Computed values

Ge1 Si1 (Imm2), (010) surface, H-passivated thin film, t = 19.4 Å by HSE => theoretical direct gap Eg,dir 1.171 eV
RuIrSi4 (R-3m), (11-20) surface, 8.0 Å film by LDA => electronic DOS in a window of about ±0.2 eV centered on the Fermi energy 0.611 states/eV per atom
Ca4 O1 P2 (Fmmm), +1.5% biaxial strain in the (110) plane, indexed on the ordered cell by r²SCAN+D3(BJ) (remark: doubtful) => theoretical maximum gap around the Fermi energy 1.595 eV, theoretical E_LUMO − E_HOMO 1.595 eV
Cd2Cl3Br (P3m1), S substituting for Br, 1 in 4 by PBEsol+D3(BJ) (remark: doubtful: it includes the strain energy of another functional's geometry) => substitution energy E_sub 2.50 eV
Mg17Tl6Al6 (C2), neutral Mg vacancy (site 7 of 9), 29-atom cell by vdW-DF (remark: doubtful) => electronic DOS in a window of about ±0.4 eV centered on the Fermi energy 0.356 states/eV per atom
MoAs2 (C2/m), (100) surface, 7.9 Å film by GGA-PBE => E_vac − EF 4.55 eV
Bi1 La2 O2 (I4/mmm) by GGA-PBEsol => average volume per atom 22.8 Å^3/atom
Hg1 Mg1 Te3 Zn1 (P3m1), (11-20) surface, 9.0-Å-thick slab by GGA-PBEsol => average distance from each atom to its closest neighbor 2.673 Å, extent of the slab's atomic coordinates along the surface normal 7.452 Å, minimum interatomic distance 2.583 Å
Al1 Ga1 O6 Sc2 (R3), Zr_Sc (site 2 of 2), on 1 of 8 sublattice sites by r²SCAN (remark: doubtful: it includes the strain energy of another functional's geometry) => substitution energy E_sub 2.89 eV
As1 Au1 Cl1 Li1 (Pmmn), (010) surface, 7.1-Å-thick slab by GGA-PBEsol => average distance from each atom to its closest neighbor 2.451 Å, extent of the slab's atomic coordinates along the surface normal 5.184 Å, minimum interatomic distance 2.386 Å
Mg2 S3 Se1 Zn2 (P3m1), (11-20) surface, 3.9-Å-thick slab by GGA-PBEsol => surface energy γ 0.40 J/m²
Al2 Mg3 O6 (R3m), N_O (site 1 of 6), doped with 5.56% nitrogen by GGA-PBEsol => total spin magnetic moment of the cell 1 Bohr magnetons, maximum local spin moment 0.495 Bohr magnetons
orthorhombic platinum silicide (Pnma), (100) surface, 13.9-Å-thick slab by r²SCAN => electronic DOS in a window of about ±0.2 eV centered on the Fermi energy 0.259 states/eV per atom
Sb2SeTe2 (Cm) by PET-MAD-S 1.6+D3(BJ) (machine-learned potential) => lowest zone-centre optic mode frequency (negative when imaginary) 34.12 cm-1
zirconium silicon telluride (ZrSiTe) (P4/nmm), (100) surface, 20.4-Å-thick slab by GGA-PBE => theoretical band gap Eg 0.00 eV
Ge6 Si5 Sn1 (P3m1), Al_Si (site 2 of 5), on 1 of 20 sublattice sites by GGA-PBEsol => unit-cell parameter a 3.994 Å, c-axis lattice parameter 19.62 Å, avg. dopant–NN distance (4 neighbors) 2.453 Å, volumetric strain based on volume per atom 0.549 %